Q: What does r2SCAN meta-GGA give for the TaPd3 (0001) surface (P63/mmc)?
A: The work function Φ is 4.80 eV.

Task: estimate the r2SCAN meta-GGA result for the (112) surface of Rb3W2Si2N8 (P-4m2).
Answer: work function Φ 4.00 eV

Q: What does r2SCAN meta-GGA give for the (110) surface of Zr3Ta2Ga3C (Cmcm)?
A: The work function Φ is 4.44 eV.

Task: estimate the r2SCAN meta-GGA result for the Pb6Sc7Hf8N12 (0001) surface (P-3m1).
Answer: work function Φ 4.40 eV

Q: What does r2SCAN meta-GGA give for the Nd5NSe4 (201) surface (C2/m)?
A: The work function Φ is 2.51 eV.

Task: estimate the r2SCAN+rVV10 result for the AcO (01-12) surface (P-3m1).
Answer: work function Φ 2.57 eV

Task: estimate the r2SCAN+rVV10 result for the (110) surface of Li2PtSn (F-43m).
Answer: work function Φ 4.06 eV

Q: What does r2SCAN meta-GGA give for the Ti3Ru6AlSi2 (101) surface (C2/m)?
A: The work function Φ is 4.45 eV.

Q: What does r2SCAN meta-GGA give for the MnPtSb (100) surface (F-43m)?
A: The work function Φ is 4.60 eV.

Q: What does r2SCAN meta-GGA give for the (001) surface of K7Cu6Au22 (C2/m)?
A: The work function Φ is 1.54 eV.

Q: What does DFT (PBEsol) give for the SrTa4C4 (121) surface (I4/m)?
A: The work function Φ is 4.20 eV.

Task: estimate the r2SCAN meta-GGA result for the D022 VPt3 (111) surface (I4/mmm).
Answer: work function Φ 4.98 eV

Q: What does r2SCAN meta-GGA give for the Ir2B (110) surface (P21/m)?
A: The work function Φ is 5.41 eV.

Task: estimate the r2SCAN meta-GGA result for the B2 CuZn (210) surface.
Answer: work function Φ 4.46 eV

Task: estimate the r2SCAN meta-GGA result for the (111) surface of Hf2Sn (C2/m).
Answer: work function Φ 3.89 eV

Q: What does r2SCAN meta-GGA give for the ZrIr2Pt (212) surface (P4/mmm)?
A: The work function Φ is 4.52 eV.